Simulation summary

Fe₂Ni₃ (C2/m), (100) surface, film thickness 3.5 Å; MACE-MPA-0 (machine-learned potential); surface energy: 2.1 J/m2
fcc nickel, (110) surface, film thickness 3.7 Å; MEAM (force field); surface energy: 2.1 J/m2; vs lab value: Ni (Fm-3m): mean surface energy 2.28 J/m² (solid-vapor surface)
Al2CoCu (P4/mmm), (110) surface, 4.0 Å film; DFT (LDA) (remark: doubtful: it includes the strain energy of another functional's geometry); surface energy: 2.0 J/m2
CsLuS2 (P63/mmc), (11-20) surface, 9.9 Å film; PBEsol+D3 (remark: doubtful: it includes the strain energy of another functional's geometry); surface energy: 0.8 J/m2
NiPd (R3̄m), (112̄0) surface, film thickness 3.9 Å; MEAM (force field); surface energy: 1.6 J/m2
ordered Mg₀.₅Zn₀.₅O (P4/mmm), (110) surface, film thickness 6.4 Å; DFT-PBE; surface energy: 0.7 J/m2
RbInBr4 (P21/c), (010) surface, 3.6 Å film; DFT-PBEsol; surface energy: 0.2 J/m2
TiWCN (P3m1), (112̄0) surface, film thickness 5.7 Å; DFT-PBEsol (remark: doubtful: it includes the strain energy of another functional's geometry); surface energy: 3.5 J/m2
Zr3CN2 (Immm), (010) surface, 6.9 Å film; PET-OMat-S (machine-learned potential); surface energy: 1.3 J/m2
CSi₂ (P3m1), (112̄0) surface, film thickness 9.6 Å; DFT (LDA) (remark: doubtful: it includes the strain energy of another functional's geometry); surface energy: 1.6 J/m2
zirconium diselenide (P2₁/c), (100) surface, film thickness 19.2 Å; DFT-PBEsol; surface energy: 0.5 J/m2
CaBAs (C2/m), (010) surface, film thickness 3.6 Å; DFT-PBEsol (remark: doubtful: the cells may differ in a second way, such as a distortion that only some of them made, so their differences needn't come from the stated change); surface energy: 0.4 J/m2
CoCu3 (Pm-3m), (111) surface, 8.2 Å film; revPBE (remark: doubtful: it includes the strain energy of another functional's geometry); surface energy: 1.6 J/m2
Ga₂AlBAs₄ (P3m1), (112̄0) surface, film thickness 9.6 Å; DFT-r2SCAN (remark: doubtful: it includes the strain energy of another functional's geometry); surface energy: 0.5 J/m2
molybdenum monocarbide (F4̄3m), (110) surface, film thickness 8.2 Å; DFT-PBE (remark: doubtful: it includes the strain energy of another functional's geometry); surface energy: 1.8 J/m2
Au₅CuSn₆ (P3̄m1), (101̄0) surface, film thickness 3.7 Å; DFT-r2SCAN (remark: doubtful: it includes the strain energy of another functional's geometry); surface energy: 0.6 J/m2
cobalt(II) selenide (P6₃/mmc), (112̄0) surface, film thickness 7.1 Å; DFT-PBEsol; surface energy: 0.3 J/m2
CoNiSi₂ (P2₁), (100) surface, film thickness 4.4 Å; DFT-r2SCAN; surface energy: 1.4 J/m2
β-zirconium monosilicide, (010) surface, film thickness 9.9 Å; DFT-PBE (remark: doubtful: it includes the strain energy of another functional's geometry); surface energy: 2.1 J/m2
wurtzite MgO (P63mc), (11-20) surface, 8.3 Å film; DFT-PBE; surface energy: 1.3 J/m2; vs lab value: MgO (Fm-3m): mean surface energy 1.04 J/m² (powder, smoke particles, heat of solution)
BaRhAgAs₂ (I4̄m2), (100) surface, film thickness 6.7 Å; DFT-PBEsol (remark: doubtful: it includes the strain energy of another functional's geometry); surface energy: 0.7 J/m2
In₂AlPAs₂ (P3m1), (112̄0) surface, film thickness 6.3 Å; revPBE (remark: doubtful: it includes the strain energy of another functional's geometry); surface energy: 0.5 J/m2
Ag2ZnSnO4 (C2/m), (010) surface, 4.8 Å film; MACE-MPA-0 (machine-learned potential); surface energy: 0.8 J/m2
Fe₅Ni (Cmmm), (010) surface, film thickness 7.8 Å; EAM (force field); surface energy: 1.6 J/m2
FeCoB₂ (P2₁/m), (010) surface, film thickness 7.5 Å; PET-OMat-S (machine-learned potential); surface energy: 3.0 J/m2
NbW₃C₄ (Imm2), (100) surface, film thickness 5.9 Å; PET-OMat-S (machine-learned potential); surface energy: 3.3 J/m2
H4NBr (P-43m), (110) surface, 14.0 Å film; PBE+D3(BJ) (remark: doubtful: it includes the strain energy of another functional's geometry); surface energy: 0.3 J/m2
ZrVWC2 (R3m), (11-20) surface, 9.3 Å film; DFT-PBEsol; surface energy: 3.1 J/m2
Li₂AgAlN₂ (Pmn2₁), (100) surface, film thickness 6.4 Å; DFT (LDA) (remark: doubtful: it includes the strain energy of another functional's geometry); surface energy: 1.1 J/m2
anti-rutile dititanium nitride, (100) surface, film thickness 12.3 Å; DFT-PBEsol; surface energy: 3.1 J/m2
RuNiSi₄ (P4/mmm), (101) surface, film thickness 12.7 Å; DFT-PBE (remark: doubtful: it includes the strain energy of another functional's geometry); surface energy: 1.0 J/m2
BaS2 (Cmcm), (001) surface, 12.0 Å film; DFT-PBEsol; surface energy: 0.4 J/m2